DFT results

| crystal | symmetry | system | method | remark | result |
|---|---|---|---|---|---|
| cubic BAs | F-43m | interstitial Mn | r2SCAN | - | Bader charge of the Mn atom (defect charge +2) 0.93 e; Bader charge of the Mn atom (defect charge +1) 0.73 e; Bader charge of the Mn atom (defect charge 0) 0.56 e; Bader charge of the Mn atom (defect charge -1) 0.42 e |
| MnCl2(10-14) | - | top Mn atom (originally bonded to 5 Cl) carrying 1 SCH3 (the surface has 1 Cl fewer), 1.58 nm² cell | r2SCAN+rVV10 | - | Bader charge of the Mn atom 1.38 e; total Bader charge of the ligands -0.57 e; outward displacement of the Mn atom -0.01 Å; length of the Mn atom's shortest bond to the surface 2.39 Å; number of the Mn atom's remaining bonds to the surface 4 |
| zinc-blende BP | F-43m | Mn on B's site | r2SCAN | this charge state isn't settled | Bader charge of the Mn atom (defect charge +1) 0.78 e |